DFT results

trigonal InGaAlP₃ (space group P3m1, no. 156) was studied in LDA, where its formation energy equals -0.40 eV/atom.
Within PBEsol, rhombohedral ordered In₀.₅Al₀.₅P₀.₅As₀.₅ (space group R3m, no. 160) ((101̄0) biaxial strain, ε_∥ = +2%, ε_⊥ = 0) is found to have a mean distance to the nearest neighbour of 2.502 Å, a shortest distance from As to its first shell of neighbours of 2.485 Å and a longest distance from As to its first shell of neighbours of 2.598 Å.